First-principles data

When monoclinic ordered CuAlS$_{0.5}$Te$_{1.5}$ in C2 is calculated with r2SCAN meta-GGA, the V/N is 24.8 Å3/atom.

When tetragonal Zn$_{2}$AuCu$_{5}$Y$_{8}$ in I4/mmm is calculated with DFT (PBEsol), the near-Fermi-level density of states (DOS, window half-width ≈ 0.4 eV) is 0.744 states/eV per atom, the G$_{H}$ is 37.89 GPa, the Hill Young's modulus E$_{H}$ is 97.75 GPa, the highest phonon frequency at q = 0 for the cell used in the calculation is 170.4 cm-1, the mixing enthalpy with respect to P4/mmm Y$_{4}$Au$_{3}$Zn and P4/mmm Y$_{4}$Cu$_{3}$Zn is 1.307 meV per atom and the Hill-averaged Poisson ratio is 0.290.

We ran SCAN on monoclinic SbAlTe$_{3}$(0 1 0) in P2$_{1}$/m (film thickness 6.1 Å) and found that its CBM depth below vacuum is 4.48 eV.

We ran PET-MAD-S 1.6 (machine-learned potential) on trigonal Mg$_{4}$Ra$_{4}$SbP$_{3}$H$_{4}$ in P3m1 and found that its V/N is 24.6 Å3/atom.

When tetragonal BiLuO$_{4}$ in I4$_{1}$/a is calculated with r2SCAN+rVV10 (remark: doubtful: it includes the strain energy of another functional's geometry), the ΔH$_{f}$ is -2.28 eV atom⁻¹.

We ran r2SCAN meta-GGA on a Mn atom occupying a Fe lattice site (next to 3 Co, 7 Fe and 4 Ga) in rhombohedral Ga$_{2}$CoFe$_{4}$ in R-3m (1/16 substitution) and found that its lattice parameter along the a axis is 4.105 Å, its lattice parameter c is 17.58 Å, its average distance from the dopant site to its 14 nearest neighbors is 2.702 Å and its per-atom volume change ΔV/V$_{0}$ is 0.860 %.

We ran optPBE-vdW on monoclinic Zn$_{2}$AgPd$_{8}$(1 0 0) in C2/m (film thickness 19.6 Å) and found that its electron work function is 4.93 eV.

We ran DFT (PBEsol) on a Fe atom occupying a Ru lattice site in tetragonal Ru$_{2}$SrGeP in I4mm (1/10 substitution) and found that its ΔE$_{sub}$ is 0.48 eV.

We ran r2SCAN+SOC on a Ga atom occupying an Au lattice site in A15 AuNb$_{3}$ (1/8 substitution) and found that its near-Fermi-level density of states (DOS, window half-width ≈ 0.4 eV) is 1.081 states/eV per atom.

When a Pb atom occupying a Mn lattice site in orthorhombic Mn$_{2}$Sr$_{2}$O$_{5}$ in Pbam (1/8 substitution) is calculated with SCAN+rVV10 (remark: not the ground state), the total spin moment per cell is 27 Bohr magnetons and the largest on-site spin moment is 3.595 Bohr magnetons.

We ran TM on a sheet of Bi2Sb4Se3Te6 in Cm (2 layers) (remark: doubtful) and found that its ionization energy is 5.01 eV.

We ran HSE06 hybrid DFT on hexagonal PdZr$_{6}$Te$_{2}$(10-10) in P-62m (film thickness 20.0 Å) and found that its electron work function is 3.74 eV.

When a neutral Na vacancy defect (site 1 of 2) in rhombohedral TlNa$_{2}$SbI$_{6}$ in R3 (30-atom simulation cell, with respect to the elemental phases) is calculated with PET-OMat-S (machine-learned potential), the defect formation energy is 2.80 eV.

We ran r2SCAN meta-GGA on Mn substituting for Co (site 1 of 3) in Co3NiCu4 in P3m1 (8.33% Mn) and found that its lattice parameter along the a axis is 2.486 Å, its lattice parameter c is 16.78 Å, its average distance from the dopant site to its 12 nearest neighbors is 2.511 Å and its per-atom volume change ΔV/V$_{0}$ is 0.436 %.

When monoclinic Cs$_{2}$TeO$_{2}$F$_{4}$(0 1 0) in C2/m (film thickness 9.4 Å) is calculated with HSE12s, the ionization energy is 7.67 eV.

When the (10-10) surface of RhCu5 in R32 (6.4 Å film) is calculated with MACE-MPA-0 (machine-learned potential), the E$_{surf}$ is 1.61 J m⁻².